1. tetragonal K4AgCl5 in I4, (110)-oriented surface, 13.5 Å thick: sX-LDA electron affinity 1.56 eV
2. hexagonal Al2O3 in P6_3/mmc, (10-10)-oriented surface, 7.8 Å thick: r2SCAN+D3(BJ) electron affinity 3.07 eV; vs experiment: Al2O3 (phase not stated): electron affinity = 1.35 eV
3. monoclinic MgBiS2Br in C2/m, (100)-oriented surface, 18.9 Å thick: r2SCAN electron affinity 3.85 eV
4. orthorhombic YbCeSe3 in Cmcm, (100)-oriented surface, 6.0 Å thick: BEEF-vdW (remark: 4f levels left out) electron affinity 5.32 eV
5. orthorhombic SrAs in Immm, (100)-oriented surface, 6.9 Å thick: HSE06 electron affinity 2.85 eV
6. orthorhombic ZnSe in Pmmn, (010)-oriented surface, 12.3 Å thick: PBEsol electron affinity 3.96 eV; vs experiment: ZnSe (F-43m): electron affinity = 4.09 eV (approximate value)
7. monoclinic NbMoS3Se in Cm, 2D slab, 1L: TM electron affinity 5.75 eV
8. rhombohedral Be2Zn3Se5 in R3m, (11-20)-oriented surface, 7.7 Å thick: HSE06 electron affinity 3.10 eV
9. monoclinic TlHCl2 in P2_1/m, 2D slab, 1L: LDA electron affinity 3.49 eV
10. monoclinic Ge3As2P in C2/m, 2D slab, 2-layer: rVV10 electron affinity 4.32 eV
11. Bi2Sb2S3Te3, sheet: optB88-vdW electron affinity 4.73 eV
12. trigonal NaTl2CrCl6 in P-3m1, (11-20)-oriented surface, 13.8 Å thick: vdW-DF electron affinity 4.39 eV